{"formula": "MoSiC2", "sg": "P-4m2", "case": "Al substituting for Mo, 1 in 8", "xc": "LDA", "mean density of states in a window of roughly ±0.4 eV centred on EF [states/eV per atom]": 0.589}
{"formula": "GeSiO4", "sg": "Cmmm", "case": "(010) surface, 6.1 Å film", "xc": "PBE+D3(BJ)", "ionisation energy [eV]": 7.96}
{"formula": "Ni1 Pd1 Si2", "sg": "P2₁/m", "case": "(001)-oriented surface, 5.9 Å thick film", "xc": "GGA-PBE", "mean nearest-neighbor separation [angstrom]": 2.324, "z_max − z_min of the slab's atomic positions [angstrom]": 4.744, "minimum atomic pair distance r_min [angstrom]": 2.283}
{"formula": "Cd2 Te5 Zn3", "sg": "I4̄m2", "case": "I-on-Te substitution (ITe) (site 2 of 3), doped with 10% iodine", "expt.": "Cd0.4Zn0.6Te (alloy, zincblende, F-43m): optical gap 1.7 eV (film, direct, thermally evaporated, annealed at 400 C in Ar, UV-VIS-NIR spectroscopy)", "xc": "LDA", "calculated largest spacing between adjacent energy levels near the Fermi level [eV]": 0.818, "calculated energy gap between occupied and unoccupied states [eV]": 0.000}